VASP (LDA) predicts that Tl displaced from its lattice site in GaP at +1% strain has a least electron energy that displaces of 730 keV, an energy of the Frenkel pair of 6.32 eV, a barrier against return of 0.0760 eV and a pair's relaxation volume of -0.350 Å³.